Calculated properties

DFT (PBEsol) run on UOS(1 0 0) [P4/nmm, No. 129], 5.6 Å thin film (remark: doubtful) finished: work function φ = 4.27 eV
DFT-LDA run on PtAu4Cu5(1 0 1) [P4/mmm, No. 123], 11.0 Å thin film finished: work function φ = 5.00 eV
r²SCAN+SOC run on Mg2AuAg [Fm-3m], (110) surface, 13.8 Å film finished: work function φ = 4.10 eV
HSE03 run on La3Au4Sn2(0 1 0) [C2/m, No. 12], 7.0 Å thin film finished: work function φ = 3.68 eV
DFT (PBEsol) run on SrZn2Al2, film, in (100) orientation,, film thickness ~8 Å, plane indexed on the ordered lattice, Si replacing the outermost Al atoms finished: work function φ = 3.68 eV
DFT-LDA run on Ti2Mo3(11-20) [R-3m, No. 166], 6.6 Å thin film finished: work function φ = 5.01 eV
rMS-RPBEl run on Zr2VS4Te2, nanosheet (remark: doubtful) finished: work function φ = 5.49 eV
r2SCAN meta-GGA run on Fe3C-type Pt3Si(0 0 1), 13.8 Å thin film finished: work function φ = 5.09 eV
DFT (PBEsol) run on Si5CGe4 [Cm], (010) surface, 5.6 Å film (remark: doubtful) finished: work function φ = 4.90 eV
HSE06 hybrid DFT run on LaAl2Ge2, film, in (11-20) orientation,, thickness ≈ 8 Å, Y substituted for the outermost La finished: work function φ = 3.84 eV
HSE06 hybrid DFT run on Ta2NbWC4(11-20) [R3m, No. 160], 4.7 Å thin film finished: work function φ = 4.24 eV
HSE06 hybrid DFT run on ScNiAl(10-10) [P-62m, No. 189], 17.7 Å thin film finished: work function φ = 3.51 eV
DFT-LDA run on V2Ru2Ga [Cmcm], (110) surface, 8.9 Å film finished: work function φ = 3.72 eV
SG4 run on NbW3Mo2 [P4/mmm], (101) surface, 12.0 Å film finished: work function φ = 3.94 eV
r²SCAN+SOC run on Ta2NbRu2Cu(1 1 0) [P4mm, No. 99], 6.4 Å thin film finished: work function φ = 4.42 eV
r²SCAN+SOC run on TiNbAlN(11-20) [P-6m2, No. 187], 6.0 Å thin film finished: work function φ = 3.45 eV
r2SCAN meta-GGA run on Fr3Bi, film, in (110) orientation,, thickness ≈ 10 Å, Na substituted for the outermost Fr finished: work function φ = 2.84 eV
DFT (PBEsol) run on LaAgAl4Ge2(10-10) [R-3m, No. 166], 3.7 Å thin film finished: work function φ = 4.25 eV
r2SCAN meta-GGA run on NbW3Mo6(0 1 0) [P2_1/m, No. 11], 6.7 Å thin film finished: work function φ = 4.74 eV
DFT (PBEsol) run on Pd2Ag7 [P-31m], (10-10) surface, 17.0 Å film finished: work function φ = 4.39 eV
SOGGA run on CaRhAsF(1 0 1) [P4/nmm, No. 129], 10.8 Å thin film finished: work function φ = 3.96 eV
r2SCAN meta-GGA run on Mg3Ir2Ag(1 1 0) [P4/mmm, No. 123], 4.5 Å thin film finished: work function φ = 3.43 eV
r2SCAN meta-GGA run on MnIr2Al4, film, in (0001) orientation,, film thickness ~13 Å, plane indexed on the ordered lattice, In replacing the outermost Al atoms (remark: doubtful) finished: work function φ = 3.96 eV
HSE06 hybrid DFT run on CaRuGa2(1 0 0) [Pnma, No. 62], 11.0 Å thin film (remark: doubtful) finished: work function φ = 4.11 eV
r²SCAN+rVV10 run on Co4CuAl5(1 1 0) [P4/mmm, No. 123], 8.0 Å thin film finished: work function φ = 4.93 eV
r2SCAN meta-GGA run on Ta5W(0 1 0) [Cmmm, No. 65], 13.8 Å thin film finished: work function φ = 4.86 eV
MVS run on RuNiCuAl2(1 0 0) [I4mm, No. 107], 8.9 Å thin film finished: work function φ = 4.00 eV
HSE06 hybrid DFT run on WB4(10-10) [P6_3/mmc, No. 194], 5.1 Å thin film finished: work function φ = 4.56 eV
r²SCAN+rVV10 run on LaYNi2Ge4 [Amm2], (110) surface, 5.9 Å film finished: work function φ = 3.96 eV
DFT-LDA run on CoPt2(0 0 1) [Cmcm, No. 63], 9.5 Å thin film finished: work function φ = 5.68 eV
r²SCAN+SOC run on LaC8(10-11) [P6/mmm, No. 191], 9.5 Å thin film finished: work function φ = 1.84 eV
TASK run on MoReS2Se2 [Pm, No. 6], nanosheet, number of layers: 1 finished: work function φ = 4.25 eV